MnRu₂Ta₃(110) [P4/mmm, No. 123], 4.3 Å film / DFT-HSE06 / computed bandgap: 0.0 eV
TaSnPt2Se8 [Pm] / DFT-r2SCAN / density of states within about 0.4 eV of the Fermi energy: 0.235 states/eV per atom
ZrTa2 [P63/mmc] / DFT-HSE06 / density of states within about 0.4 eV of the Fermi energy: 1.288 states/eV per atom
LuO₄Y [Cm, No. 8] / DFT (LDA) / directionally averaged hole effective mass (harmonic mean): 2.000 m0
HfTiZnGa [I-4m2], neutral Hf vacancy, 32-atom cell / DFT-PBEsol / density of states within about 0.4 eV of the Fermi energy: 0.788 states/eV per atom
TiPd5Sb [P4/mmm], neutral Pd-on-Sb antisite, 28-atom cell, from the pure elements / DFT-PBEsol / energy of formation: 0.6 eV
LaPSZn(112̄0) [R3̄m, No. 166], 4.3 Å film / HISS / VBM depth below vacuum: 5.3 eV
ordered Hg₀.₆Zn₀.₄Te(010) [Imm2, No. 44], 11.2 Å film / HSE12s / computed bandgap: 1.6 eV